Simulation summary

Crystal  Case  Method  Remark  Fermi contact term for ⁶⁹Ga [MHz]  Axial hyperfine coupling constant b of ⁶⁹Ga (with A∥ = a + 2b) [MHz]
gallium nitride (GaN)  N on the Ga site, charge +3, spin 1/2, about Cs symmetry, nucleus: Ga with 4 N at 1.93 to 1.95 Å, 1.95 Å from the atom with the most spin  HSE06  the isotropic part lacks core polarization  -95.0  3.50
β-Ga₂O₃  Ni atom occupying a Ga lattice site, charge -1, spin 1, on the Ga site with 6 O at a mean 2.00 Å, about Cs symmetry, nucleus: Ga with 4 O at 1.80 to 1.88 Å, 3.35 Å from the atom with the most spin, mean of 2 alike  r2SCAN on HSE06 geometries  the isotropic part lacks core polarization; in a test radical the isotropic part was over 25% off the all-electron value  9.82  0.73